Computed values

non-crystalline InGaZnO4 formed by cooling at 3 kelvin per picosecond, O atom (of a hydroxyl; neighbours Ga at 1.88 Å (which has 4 O), Zn at 2.09 Å (4 O), Zn at 2.39 Å (4 O); H at 0.974 Å; 0.97 Å from the defect) at interstitial H (charge +1; as a hydroxyl; nearest metals Zn at 2.6 Å, Ga at 2.6 Å, Zn at 2.7 Å, In at 2.8 Å and In at 3.2 Å) by HSE06 on r²SCAN geometries (remark: such values missed their lab check; a learned potential made the glass; includes a lasting rearrangement of the glass) => electric quadrupole coupling constant C_Q of the O-17 nucleus -6.27 MHz, η_Q 0.51